Calculated properties

Task: estimate the optB86b-vdW on r²SCAN geometries result for dissolved Fe in RuSi in Pm-3m (rich limits set by the pure elements or spontaneous vacancies, ignoring other compounds) (remark: the same calculation in r2SCAN missed its lab check; this route is in doubt).
Answer: equilibrium activation energy of diffusion by Ru vacancies, from its most stable site (Ru-rich) 4.89 eV and equilibrium activation energy of diffusion by Ru vacancies, from its most stable site (Si-rich) 4.29 eV